Computed values

With DFT (PBEsol), we obtain for LaAlSeS in Pm, monoclinic a mean high-frequency relative permittivity of 13.65 and a direction-averaged n(0) of 3.694. With DFT-LDA, we obtain for CaGeF6 in R-3 a mean high-frequency relative permittivity of 2.066, a direction-averaged n(0) of 1.438 and an optical birefringence (extraordinary minus ordinary) of 0.009. Calculations on Rb2HfBrI5 in I4mm with AM05 yield a mean high-frequency relative permittivity of 3.961, a direction-averaged n(0) of 1.990 and an optical birefringence (extraordinary minus ordinary) of -0.045. Calculations on Ca5As7P in Cm, monoclinic with r2SCAN meta-GGA (remark: doubtful) yield a mean high-frequency relative permittivity of 9.927 and a direction-averaged n(0) of 3.151. With r2SCAN+D3(BJ)-ATM, we obtain for AgHgPSe4 in Pc, monoclinic a mean high-frequency relative permittivity of 8.380 and a direction-averaged n(0) of 2.895. With DFT (PBEsol), we obtain for KNaC2N2 in Pmc2_1, orthorhombic a mean high-frequency relative permittivity of 1.651 and a direction-averaged n(0) of 1.285. When KNaC2N2 (phase not stated) is measured, the refractive index is 1.465 (at 589 nm). Calculations on CdZnSSe in Pmn2_1, orthorhombic with r2SCAN+D3(BJ)-ATM yield a mean high-frequency relative permittivity of 5.874 and a direction-averaged n(0) of 2.424. With DFT (PBEsol), we obtain for PbCd5S6 in R3, rhombohedral a mean high-frequency relative permittivity of 6.445 and a direction-averaged n(0) of 2.539. With r2SCAN+D4, we obtain for Mg2Zn2S3Se in P3m1, trigonal (-1% uniaxial strain along [11-20]) a mean high-frequency relative permittivity of 4.737 and a direction-averaged n(0) of 2.176. With r2SCAN+D3(BJ)-ATM, we obtain for SrCa3N2F2 in R-3m, rhombohedral a mean high-frequency relative permittivity of 4.083, a direction-averaged n(0) of 2.021 and an optical birefringence (extraordinary minus ordinary) of 0.001. Calculations on Rb2PdSe2 in Immm, orthorhombic with r2SCAN+D3(BJ) yield a mean high-frequency relative permittivity of 5.666 and a direction-averaged n(0) of 2.380. Calculations on Rb2LaYO4 in P2/m, monoclinic with DFT (PBEsol) yield a mean high-frequency relative permittivity of 3.820 and a direction-averaged n(0) of 1.954. Calculations on RbKH2 in R3m with AM05 yield a mean high-frequency relative permittivity of 2.854, a direction-averaged n(0) of 1.689 and an optical birefringence (extraordinary minus ordinary) of 0.022. With r2SCAN meta-GGA, we obtain for K2Pb2O3 in I2_13, cubic a mean high-frequency relative permittivity of 4.684, a direction-averaged n(0) of 2.164 and an optical birefringence (extraordinary minus ordinary) of 0.000. Calculations on NaAlPoTe in Ima2, orthorhombic with DFT-LDA (remark: doubtful) yield a mean high-frequency relative permittivity of 8.673 and a direction-averaged n(0) of 2.945. Calculations on CaHfN2 in P4/nmm, tetragonal with DFT-LDA yield a mean high-frequency relative permittivity of 6.711, a direction-averaged n(0) of 2.591 and an optical birefringence (extraordinary minus ordinary) of -0.008. With PBEsol+D3(BJ), we obtain for RbSbO2 in C2/c, monoclinic a mean high-frequency relative permittivity of 3.626 and a direction-averaged n(0) of 1.904. Calculations on PInO3 in Cmc21 with DFT (PBEsol) yield a mean high-frequency relative permittivity of 4.232 and a direction-averaged n(0) of 2.057. Calculations on Mg2HgZnSe4 in P3m1 with DFT (PBEsol) (remark: doubtful: two programs disagree under PBEsol) yield a mean high-frequency relative permittivity of 7.129 and a direction-averaged n(0) of 2.670. Calculations on BeZn3Te4 in P-4m2, tetragonal (+2.4% biaxial strain in the (100) plane, other dimensions held) with r2SCAN+D3(BJ)-ATM yield a mean high-frequency relative permittivity of 7.626 and a direction-averaged n(0) of 2.761. With LDA+U, we obtain for Zn2SnSiO6 in R3, rhombohedral a mean high-frequency relative permittivity of 4.289, a direction-averaged n(0) of 2.071 and an optical birefringence (extraordinary minus ordinary) of -0.021. With DFT (PBEsol), we obtain for CdSiP2 in I-42d, tetragonal (+1.2% uniaxial strain along [110]) (remark: doubtful) a mean high-frequency relative permittivity of 11.09 and a direction-averaged n(0) of 3.331. In the lab, unstrained CdSiP2 (I-42d) shows a refractive index of 3.414 (at 632.8 nm, in the basal plane, 300 K). Calculations on Ba2H2Br3Cl in Pm with DFT (PBEsol) yield a mean high-frequency relative permittivity of 3.426 and a direction-averaged n(0) of 1.851. Calculations on Na4BaSb2 in R-3m, rhombohedral with DFT (PBEsol) (remark: doubtful) yield a mean high-frequency relative permittivity of 10.09 and a direction-averaged n(0) of 3.177.